Simulation summary

With r²SCAN, we obtain for NpIr2Si2 (I4/mmm) a density of 13.43 g/cm³, an energy above competing phases of -120 meV/atom, a cohesive energy of 6.62 eV/atom and a states at Fermi level of 0.52 per eV per atom.
With r²SCAN+rVV10, we obtain for KScSeS (P3m1) a density of 3.32 g/cm³, an energy above competing phases of 39 meV/atom and a cohesive energy of 4.66 eV/atom.
Calculations on NbMoO4Cl3 (P1) with r²SCAN+D4 yield a density of 3.27 g/cm³ and an energy above competing phases of 46 meV/atom.
With r²SCAN, we obtain for AcGaSi (I41md) a density of 7.29 g/cm³, a cohesive energy of 4.39 eV/atom and a states at Fermi level of 0.275 per eV per atom.